Computed values

TiZrBa2O6 (P4/mmm), +4.5% shear deformation between [001] and [110] / PBE / hole mass (harmonic mean over directions): 1.286 m_e / energy relative to the unstrained cell: 8.918 meV/atom / shear stress: 4.492 GPa
HgMnRbCsF6 (P4/nmm) / LDA+U / hole mass (harmonic mean over directions): 0.529 m_e / largest spin moment on one atom: 3.020 μB
Li2BiNbO6 (R-3), +1% biaxial strain in the (0001) plane / PET-MAD-S 1.6 (machine-learned potential) / volume: 11.3 Å³ per atom
IrPt2NiSi4 (Pm), -4.5% biaxial strain in the (001) plane, other dimensions held / PET-OMat-S (machine-learned potential) / energy relative to the unstrained cell: 89.74 meV/atom / mean in-plane stress, positive in tension: -24.85 GPa
Ga2YLaO6 (R32), pressurized to 10 GPa / PBEsol (remark: doubtful) / hole mass (harmonic mean over directions): 1.630 m_e
Sn2AlAgLi4 (C2/m) / revPBE / volume: 20.4 Å³ per atom
InScN2 (Pm), under uniaxial strain of -3% in the [100] direction / PBEsol / longest distance from N to its first shell of neighbours: 2.351 Å / mean transverse strain: 0.775 %
IrRu (R-3m), +3.6% shear deformation between [0001] and [1-100] / WC / density of states within about 0.2 eV of the Fermi level: 0.914 states/eV per atom / mean Fermi velocity: 6.934 10⁵ m/s / energy relative to the unstrained cell: 12.34 meV/atom / shear stress: 7.792 GPa
VCuOTe (P4/nmm), biaxially strained by +1% in the (001) plane, cell otherwise fixed / PBEsol / density of states within about 0.2 eV of the Fermi level: 0.572 states/eV per atom / spin polarisation near the Fermi level: 72.88 % / largest spin moment on one atom: 2.036 μB / energy relative to the unstrained cell: 1.921 meV/atom / mean in-plane stress, positive in tension: 2.050 GPa
Bi2Te3, sheet / r2SCAN / electron affinity: 4.40 eV
PbSi7C8 (P3m1) / PET-OMat-S (machine-learned potential) (remark: without LO-TO splitting) / highest zone-center phonon frequency: 897 cm⁻¹
AlB3N4 (Imm2), pressurized to 2 GPa / GFN1-xTB (tight binding) / mean electron effective mass: 0.86 electron masses
CdMgTe2 (R3m) / HSE06@PBE / theoretical smallest direct gap: 1.923 eV
NiFe5 (C2/m), [010] axis strained by +2.4%, remaining dimensions unchanged / PBEsol / mean distance to the nearest neighbour: 2.449 Å / shortest distance from Fe to its first shell of neighbours: 2.447 Å / longest distance from Fe to its first shell of neighbours: 2.464 Å
Cs2HgCl4 (cesium tetrachloromercurate) (P21) / HSE06@PBE / theoretical band gap: 4.36 eV
ZrHf2SiO8 (Pm) / PBEsol / theoretical smallest direct gap: 4.036 eV
InOF (indium oxyfluoride) (Fddd), biaxially strained by +1.5% in the (010) plane, cell otherwise fixed / PBE / mean distance to the nearest neighbour: 2.181 Å / shortest distance from F to its first shell of neighbours: 2.168 Å / longest distance from F to its first shell of neighbours: 2.168 Å
Na3Fe3NiO8 (R-3m), +0.8% biaxial strain in the (0001) plane / CHGNet 0.3.0 (machine-learned potential) / volume: 11.4 Å³ per atom
PdCoFe2 (P2/m) / PET-OMat-S (machine-learned potential) / bulk modulus: 162 GPa
Pt3Cu (Pmmm), at 5 GPa / PBEsol / density of states within about 0.2 eV of the Fermi level: 1.366 states/eV per atom
SiGe (I-4m2) / GFN1-xTB (tight binding) / volume: 17.9 Å³ per atom
Pb2SSe, sheet, +1% uniaxial strain in its plane, at right angles to a shortest lattice vector / PBE (remark: without LO-TO splitting) / highest zone-center phonon frequency: 237 cm⁻¹
Zn4SnGeSi2N8 (P1) / HSE06@PBE / theoretical band gap: 3.12 eV
W3MoTe8 (P-6m2) / HSE06@PBE / theoretical band gap: 1.13 eV